First-principles data

DFT-PBEsol run on MgZn3S2Se2 (R-3m) finished: heat of formation = -0.70 eV atom⁻¹
PBEsol on HSE06 bands + SOC run on RbTaSe₂ (#187) finished: one-third of the trace of the electron mobility tensor at 300 K = 86.21 cm²/Vs, in-plane (basal) electron mobility at 300 K = 81.12 cm²/Vs, μ_n (∥ c, T = 300 K) = 96.41 cm²/Vs, 300 K hole mobility μ_p, avg. over crystal directions = 169.0 cm²/Vs, μ_h,ab (300 K) = 195.7 cm²/Vs, mobility of holes in the c direction at 300 K = 115.6 cm²/Vs
rVV10 run on HfZr₂S₆ (#162) finished: computed electronic band gap = 0.85 eV
DFT-PBEsol run on lanthanum lutetium oxide (LaLuO₃) (#187) finished: min. optical phonon freq. at Γ (imag. as negative) = 82.29 1/cm, average ε_∞ = 3.743, κ_l,avg (300 K) = 11.12 W m-1 K-1, in-plane (⊥ c) lattice thermal conductivity at 300 K = 9.196 W m-1 K-1, c-axis κ_lat at 300 K = 14.96 W m-1 K-1, average κ_L at 300 K (isotopically pure) = 11.12 W m-1 K-1
r2SCAN+D3(BJ) run on Sr₃Ga₃Ge₂SbO₁₄ (#150), biaxially strained by +3% in the (0001) plane finished: min. optical phonon freq. at Γ (imag. as negative) = 39.87 1/cm, average ε_∞ = 3.231, long-wavelength index of refraction (isotropic average) = 1.798, optical anisotropy Δn (n_e − n_o) = -0.001
r2SCAN+D3(BJ)-ATM run on BeSe (P42/mnm) finished: heat of formation = -0.87 eV atom⁻¹
MACE-MPA-0+D3(BJ) (machine-learned potential) run on CsCdGaCl₆ (#149) finished: bulk modulus B = 18 GPa
DFT-HSE06 run on Gd₂In (#194) finished: average DOS within approximately ±0.2 eV of the Fermi level = 0.689 states/eV per atom, spin polarisation of the electronic states near the Fermi level = 50.64 %, max. atomic spin moment m_s = 7.591 μ_B